Calculated properties

| Formula | Space group | Case | Theory | Remark | Result |
|---|---|---|---|---|---|
| Mo2IrRh | Pmm2 | - | AM05 | - | cell volume per atom 14.3 Å³ per atom |
| Na2TlNbO4 | I-42m | -1% biaxial strain in the (001) plane | r2SCAN | - | strain perpendicular to the (001) plane 1.815 % |
| KMgRhCl6 | P312, trigonal | - | LDA | doubtful: it includes the strain energy of another functional's geometry | formation energy per atom -1.54 eV/atom |
| Zr2VCrGe2 | Immm, orthorhombic | - | SevenNet-0 (machine-learned potential) | - | frequency of the highest optical mode at Γ in the computed cell 304.5 cm^-1 |
| gamma-germanium nitride | Fd-3m, cubic | ε_[001] = -1%, uniaxial | Hartree-Fock | - | E_strained − E_unstrained 1.151 meV atom⁻¹; σ (uniaxial, tension positive) -3.832 GPa |
| Bi2S2Se | Immm, orthorhombic | - | r2SCAN | - | cell volume per atom 30.2 Å³ per atom |
| ordered Ta0.25Nb0.75Mo | Pmmm, orthorhombic | ε_[010] = +0.8%, uniaxial | HISS | - | calculated E_gap 0.00 eV |
| Sn4SSe2Te | P4mm | - | r2SCAN | without LO-TO splitting | maximum zone-center phonon frequency (no LO-TO splitting) 218 cm^-1 |
| SrHOBr | P63mc, hexagonal | - | HSE06 | - | calculated lowest direct bandgap 5.708 eV |
| Al4NAs2P | R3m | - | HSE12s | - | CBM effective mass 0.18 m₀ |
| bromellite (beryllium oxide) | - | - | r2SCAN | - | E − EZB -7.32 meV atom⁻¹ |
| KCdP | P63/mmc | - | r2SCAN | - | cell volume per atom 27.7 Å³ per atom |
| NiSi2 | Fm-3m | +1% uniaxial strain along [110] | LDA | - | density of electronic states g(E) within roughly 0.2 eV on either side of the Fermi level 0.295 states/eV per atom; mean magnitude of the group velocity on the Fermi surface 6.718 10⁵ m/s |
| Hg3SSeTe | Cm, monoclinic | - | SevenNet-0 (machine-learned potential) | - | minimum optical phonon frequency ω_min at the Γ point (imaginary modes negative) 19.00 cm^-1 |
| Ba2HFI2 | P-4m2, tetragonal | +1.6% [110] uniaxial strain, lateral dimensions fixed | PBEsol | without LO-TO splitting | maximum zone-center phonon frequency (no LO-TO splitting) 752 cm^-1 |
| TiNbAlC | P-3m1 | - | PET-MAD-S 1.6 (machine-learned potential) | - | cell volume per atom 14.2 Å³ per atom |